Simulation summary

According to r2SCAN, the (100) facet of BaPtIn3 [I4mm] (film 9.5 angstroms in thickness) has an E_vac − EF of 3.61 eV.
At the PBEsol level, the (11-20) facet of La4Te3S [R-3m] (film 8.7 angstroms in thickness) shows an E_vac − EF of 2.80 eV.
At the PBEsol level, the (110) facet of Zr2ZnIn [P4/mmm] (film 6.4 angstroms in thickness) shows an E_vac − EF of 3.76 eV.
At the r2SCAN level, a (100) film of Pt2ZnGa2 (about 14 Å thick (on the ordered crystal's own axes)) shows an E_vac − EF of 4.95 eV.
According to r2SCAN, a film, in (100) orientation, of HfZrMo (thickness ~8 Å, Nb replacing the outermost Zr atoms) has an E_vac − EF of 3.47 eV.
At the HLE17 level, the (100) facet of TaP (tantalum phosphide) [I41md] (film 9.9 angstroms in thickness) shows an E_vac − EF of 5.49 eV.
At the HSE12s level, the (100) surface of Rh8Pt [I4/mmm] (8.1 Å film) shows an E_vac − EF of 4.24 eV.
According to PBEsol, a film, in (001) orientation, of Au6Ag5In (thickness ≈ 12 Å, indexed as {110} in the underlying tetragonal cell, Cu substituted for the outermost Au) has an E_vac − EF of 4.29 eV.
According to TM, the (0001) facet of PtAu2 [P-3m1] (film 14.1 angstroms in thickness) has an E_vac − EF of 5.32 eV.
At the PBEsol level, the (10-11) facet of CoSb2O6 (cobalt antimonate) [P-31m] (film 9.4 angstroms in thickness) (remark: not the ground state; doubtful) shows an E_vac − EF of 5.94 eV.
According to PBEsol, the (100) facet of La4Cu2O [I4/mmm] (film 12.3 angstroms in thickness) has an E_vac − EF of 2.54 eV.
According to rVV10, a sheet of ZrSnS3Se [Pmn21] (5 layers) (remark: doubtful) has an E_vac − EF of 6.27 eV.
At the r²SCAN+rVV10 level, the (110) facet of Nb8In [I4/mmm] (film 6.9 angstroms in thickness) shows an E_vac − EF of 4.64 eV.
At the r²SCAN+SOC level, the (101) facet of LaPd4In2 [I4/mmm] (film 4.4 angstroms in thickness) shows an E_vac − EF of 4.36 eV.
According to r²SCAN+SOC, the (10-10) facet of Y3Ag2Al [P-3m1] (film 13.1 angstroms in thickness) has an E_vac − EF of 2.97 eV.
According to PBEsol, the (100) facet of MgMnGe [P4/nmm] (film 5.7 angstroms in thickness) has an E_vac − EF of 4.12 eV.
According to HSE06, the (001) facet of TiTaSn [I4/mmm] (film 21.9 angstroms in thickness) has an E_vac − EF of 4.13 eV.
At the PBEsol level, the point defect Br_Se (next to 1 Ta and 2 W) in a sheet of TaWS2Se2 (sublattice concentration 1/12) (remark: doubtful) shows an E_vac − EF of 5.70 eV.
At the HSEsol level, the (10-10) facet of D019 Ti3Sn (film 10.1 angstroms in thickness) shows an E_vac − EF of 4.47 eV.
At the r²SCAN+SOC level, the point defect As_S in a sheet of TaS2 (tantalum disulfide) (sublattice concentration 1/24) shows an E_vac − EF of 5.23 eV.
At the r2SCAN level, the (001) facet of B1 yttrium monoselenide (film 5.7 angstroms in thickness) (remark: doubtful) shows an E_vac − EF of 2.94 eV.
At the r2SCAN level, the (001) facet of Mo2VO6 [P42/mnm] (film 16.6 angstroms in thickness) (remark: doubtful: the cell's symmetry or starting geometry may have kept it from a lower structure) shows an E_vac − EF of 4.42 eV.
According to HSE06, the (100) facet of AuCu3 [I4/mmm] (film 7.4 angstroms in thickness) (remark: doubtful) has an E_vac − EF of 4.38 eV.
At the HSE06 level, a film, in (10-10) orientation, of Sc3RhCu2 (~8 Å thick ({211} of the parent cubic lattice), outermost Cu replaced by Ag) shows an E_vac − EF of 3.48 eV.
According to PBEsol, the (110) surface of Ir2AuZn3 [P4/mmm] (4.4 Å film) has an E_vac − EF of 4.80 eV.
At the r²SCAN+SOC level, the (11-20) facet of Hf4GePN2 [P-6m2] (film 8.2 angstroms in thickness) shows an E_vac − EF of 3.56 eV.
At the r2SCAN level, a (11-20) film of TiRhGe (about 9 Å thick (on the ordered crystal's own axes), with Cu for the outermost Rh) shows an E_vac − EF of 4.38 eV.
According to PBEsol, the (110) surface of CrZn4 [I4/m] (8.4 Å film) has an E_vac − EF of 4.19 eV.
At the HSE06 level, a film, in (100) orientation, of MgYAl4 (film thickness ca. 9 Å, Miller–Bravais indices {11-20} in the hexagonal parent, Zn substitution at the outermost Mg positions) shows an E_vac − EF of 4.08 eV.
At the HSE06 level, the (110) facet of Fe4Pd5 [I4/mmm] (film 11.3 angstroms in thickness) (remark: doubtful: the cells may be in different spin or electronic states, so their differences needn't come from the stated change) shows an E_vac − EF of 4.28 eV.
According to r2SCAN, the (010) surface of CoGa2Al6 [Immm] (11.9 Å film) has an E_vac − EF of 4.24 eV.
According to r²SCAN+SOC, the (001) facet of Y4CTe2 [C2/m] (film 21.8 angstroms in thickness) has an E_vac − EF of 2.73 eV.